compound & symmetry & system & method & remark & result \\
\hline
N/Ti-terminated TiN(100) with adsorbed CH3NCH & - & - & RPBE//rev-vdW-DF2 & the same calculation in rev-vdW-DF2 missed its lab check & formation energy w.r.t. CH4(g) + NH3(g) + H2(g) 3.39 eV \\
interstitial Cl in amorphous In-Ga-Zn oxide (In:Ga:Zn = 1:1:2) & - & at a site where it rests at charge -1 as a chloride ion, with Cl bonded to Zn at 2.46 Å, Zn at 2.56 Å, Zn at 2.61 Å, In at 2.72 Å, Fermi level at the conduction band minimum, against ½Cl2 & DD-PBE0 & a learned potential made the glass; not checked against measurements; one site in one model & defect formation energy, q = -1 -1.26 eV \\
Ir & Fm-3m & point defect V_Ir^{0} & PBEsol on r2SCAN geometries & not checked against measurements & formation energy 1.84 eV \\
N_O defect in a-In-Ga-Zn-O with a cation ratio of In:Ga:Zn = 4:1:1 & - & mean over sites, EF = E_CBM, vs. ½N2 and ½O2 & DD-PBE0 & a learned potential made the glass; not checked against measurements, and a related check on crystals missed & defect formation energy, q = +1 5.66 eV; defect formation energy, q = -1 4.06 eV \\
atomic P adsorbed on Ni-terminated δ-Ni2Si(100) (axes b < a < c) & - & - & r2SCAN+rVV10//rev-vdW-DF2 & the same calculation in rev-vdW-DF2 missed its lab check; the surface itself rearranges & E_f (vs. PH3(g), H2(g)) -1.37 eV \\
adsorbed CCHC(C)CHCHCC on Ru(0001) with preadsorbed CN at 2.0 per nm² & - & periodic surface cell of 1.02 square nanometres & r2SCAN+rVV10//rev-vdW-DF2 & the same calculation in rev-vdW-DF2 missed its lab check on clean surfaces & E_f (vs. CH4(g), H2(g)) 9.56 eV; change in adsorbate binding energy from the clean surface (positive = weakened, negative = strengthened) 0.44 eV \\
Al/Co-terminated CoAl(110) with adsorbed Al(C2H5)Cl & - & - & optB88-vdW//rev-vdW-DF2 & the same calculation in rev-vdW-DF2 missed its lab check & reaction energy to form it from solid aluminum and gaseous CH4, HCl and H2 -1.65 eV \\
Ta(N(CH3)2)3 adsorbed on N-terminated ε-TaN(10-11) & - & - & optB88-vdW//rev-vdW-DF2 & the same calculation in rev-vdW-DF2 missed its lab check & reaction energy to form it from solid tantalum and gaseous CH4, NH3 and H2 1.26 eV \\
Mo(CH2CHCHCH2)2(CH2CHCCH2)* on Mo(110) & - & - & RPBE//rev-vdW-DF2 & the same calculation in rev-vdW-DF2 missed its lab check & E_form (ref. Mo(s), CH4(g), H2(g)) 12.99 eV \\
O vacancy holding two H in amorphous In-Ga-Zn oxide (In:Ga:Zn = 10:1:1) & - & mean over sites, EF = E_CBM, vs. ½O2 and ½H2 & DFT-r2SCAN & a learned potential made the glass; not checked against measurements & defect formation energy, q = +2 1.55 eV; defect formation energy, q = 0 3.87 eV \\
O-site N dopant in a-Ga2O3 & - & on a threefold O site with Ga neighbors at 1.86, 1.86 and 1.91 Å in the pristine host, Fermi energy at the conduction band edge, with respect to ½N2 and ½O2 & DFT-HSE06 & a learned potential made the glass; not checked against measurements, and a related check on crystals missed; one site in one model & defect formation energy, q = -1 3.15 eV \\
O vacancy near the interface of amorphous HfO2 on one-layer MoS2 & - & 1.1 Å deep in amorphous HfO2 from interface 1, site coordinated to 2 Hf, EF = 0 measured from the VBM of 1L MoS2, molecular O2 reference & HISS & one site in one model; the defect moves or rebonds away from this site; a lower structure may be missing; not checked against measurements & formation energy (q = +2) -1.16 eV \\
CHCN* on W(110) & - & - & rev-vdW-DF2 & this method missed its lab check & formation energy w.r.t. CH4(g) + NH3(g) + H2(g) 1.43 eV \\
OH adsorbed on the Rh(111) surface with 1.9 preadsorbed acetylacetonate ligands per nm² & - & 1.57 nm² cell, acac: acetylacetonate & r2SCAN+rVV10//rev-vdW-DF2 & the same calculation in rev-vdW-DF2 missed its lab check on clean surfaces; the slab's lower magnetic state isn't used & E_f (vs. H2O(g), H2(g)) -0.29 eV \\
SiH3SiH2SiH2–ScSi(010) adsorption system (scandium/silicon surface termination, Miller indices in the c < a < b setting) & - & - & rev-vdW-DF2 & this method missed its lab check; the program warned about an electronic state & E_f (vs. SiH4(g), H2(g)) -1.96 eV \\
F interstitial in amorphous In-Ga-Zn-O (In:Ga:Zn = 1:2:1) & - & site occupied as fluoride at defect charge -1, F lying 2.12 Å from one In and 2.14 and 2.31 Å from two Zn cations, electron chemical potential at the CBM, ½F2 reference state & DD-PBE0 & a learned potential made the glass; not checked against measurements; one site in one model & defect formation energy, q = -1 -3.75 eV \\
F_O defect in a-In-Ga-Zn-O with a cation ratio of In:Ga:Zn = 2:1:3 & - & at an O site with original Zn–O bonds of 1.94 and 1.97 Å and In–O bonds of 2.12 and 2.27 Å, EF at the CBM, referenced to ½F2 and ½O2 & HISS & a learned potential made the glass; not checked against measurements; one site in one model & defect formation energy, q = +1 -0.57 eV \\
SiF2N(CH3)2 adsorbed on Co/Si-terminated CoSi2(110) & - & - & r2SCAN+rVV10//rev-vdW-DF2 & the same calculation in rev-vdW-DF2 missed its lab check & formation energy against CH4(g), NH3(g), SiH4(g), HF(g) and H2(g) -2.70 eV \\
SiH3SiHSiH3 adsorbed on Ru/Si-terminated CsCl-type RuSi(110) precovered with 1.2 dmbd per nm² & - & 1.7 nm² cell, dmbd: 2,3-dimethylbutadiene & rev-vdW-DF2 & this method missed its lab check on clean surfaces; a bond is so stretched that an adsorbate may be little more than its pieces; an adsorbed state may be short-lived & E_f (vs. SiH4(g), H2(g)) -2.67 eV \\
ScCp adsorbed on Al/Sc-terminated Al3Sc(111) & - & - & rev-vdW-DF2 & this method missed its lab check & E_form (ref. Sc(s), CH4(g), H2(g)) 3.57 eV \\
self-localized holes in the peroxide configuration (q = +2) in an amorphous Ga-Zn-O network with 5 Ga to every 1 Zn & - & in a few-Å radius around an O site at the VB edge (original nearest neighbors Ga 1.83 Å, Ga 1.84 Å, Zn 2.01 Å), EF at the CB edge, perfect film as reference & DFT-r2SCAN & a learned potential made the glass; not checked against measurements, and a related check on crystals missed; one site in one model & defect formation energy, q = +2 4.77 eV \\
Cp adsorbed on Ni/Si-terminated NiSi(010) (axes b < a < c) & - & - & RPBE//rev-vdW-DF2 & the same calculation in rev-vdW-DF2 missed its lab check & E_f (vs. CH4(g), H2(g)) 5.84 eV \\
substitutional N on the O site in amorphous Ga-Zn-O (Ga:Zn = 1:1) & - & Fermi level at the conduction band edge, reference states ½N2 and ½O2, oxygen site with original nearest neighbors Ga (1.91 Å) and Zn (1.98, 2.00, 2.02 Å) & DFT-HSE06 & a learned potential made the glass; not checked against measurements, and a related check on crystals missed; a single hole may be bound too weakly; one site in one model & defect formation energy, q = 0 4.88 eV \\
CH3O* on Cu(111) & - & - & r2SCAN+rVV10//rev-vdW-DF2 & the same calculation in rev-vdW-DF2 missed its lab check & formation energy w.r.t. CH4(g) + H2O(g) + H2(g) 0.75 eV \\